DFT results

We ran GGA-PBEsol on the (001) face of gadolinium orthogallate (C2/m, monoclinic) (11.6 Å thick film) and found that its largest spin moment on one atom is 6.746 μB.

We ran GGA-PBE on a neutral Sc vacancy in rock-salt ScN (Fm-3m) (32-atom cell) and found that its largest spin moment on one atom is 0.098 μB.